According to r2SCAN, Ni2Mg3La (C2/m) has a colour CIELAB (L*) of 83, a colour CIELAB (a*) of -1, a colour CIELAB (b*) of 0.00 and a colour CIELAB (C*) of 1. At the r2SCAN level, Ga2AuHf2 (P4/mbm) shows a shear modulus of 90.8 GPa, a Young's modulus of 225 GPa, a Poisson ratio of 0.24, a density of 12.9 g/cm³, a hydrostatic bulk modulus of 143 GPa and a universal anisotropy index of 0.20.